Task: estimate the PBEsol+DMFT at 600 K with a fixed double counting result for Fe$_{3}$Os$_{3}$Ga$_{2}$ [P-4m2, no. 115] (double counting: fixed, kelvin: 600).
Answer: minimum of the magnetic-ion character at the VBM and at the CBM (DMFT, 0 if gapless or if the gap is set by a wide band) 0.0 % and average long-lived magnetic moment of the Fe atoms from DMFT 2.1 μ_B

Task: estimate the PBEsol+DMFT at 600 K result for KVCl$_{3}$ [P6$_{3}$/mmc, no. 194].
Answer: minimum of the magnetic-ion character at the VBM and at the CBM (DMFT, 0 if gapless or if the gap is set by a wide band) 87 %

Q: What does PBEsol+DMFT at 600 K with U = 5.5 eV give for MnF$_{3}$ [R-3, no. 148] (u: 5.5, double counting: following, kelvin: 600)?
A: The minimum of the magnetic-ion character at the VBM and at the CBM (DMFT, 0 if gapless or if the gap is set by a wide band) is 50 %.

Q: What does PBEsol+DMFT at 600 K with U = 6.2 eV give for Mg$_{4}$MnO$_{5}$ [R-3m, no. 166] (u: 6.2, double counting: following, kelvin: 600)?
A: The minimum of the magnetic-ion character at the VBM and at the CBM (DMFT, 0 if gapless or if the gap is set by a wide band) is 0.0 %.

Q: What does PBEsol+DMFT at 600 K give for Ca2MnTe3 [P-3m1] (double counting: following, kelvin: 600)?
A: The minimum of the magnetic-ion character at the VBM and at the CBM (DMFT, 0 if gapless or if the gap is set by a wide band) is 2 %.

Task: estimate the PBEsol+DMFT at 600 K with a fixed double counting result for La$_{2}$CuNiO$_{6}$ [R-3, no. 148] (double counting: fixed, kelvin: 600).
Answer: minimum of the magnetic-ion character at the VBM and at the CBM (DMFT, 0 if gapless or if the gap is set by a wide band) 0.0 %

Q: What does PBEsol+DMFT at 600 K give for ScCrF5 [P-1] (double counting: following, kelvin: 600)?
A: The minimum of the magnetic-ion character at the VBM and at the CBM (DMFT, 0 if gapless or if the gap is set by a wide band) is 1 %.

Q: What does PBEsol+DMFT at 1200 K with a fixed double counting give for CoRh$_{2}$Zn [Fm-3m, no. 225] (double counting: fixed, kelvin: 1200)?
A: The minimum of the magnetic-ion character at the VBM and at the CBM (DMFT, 0 if gapless or if the gap is set by a wide band) is 0.0 %.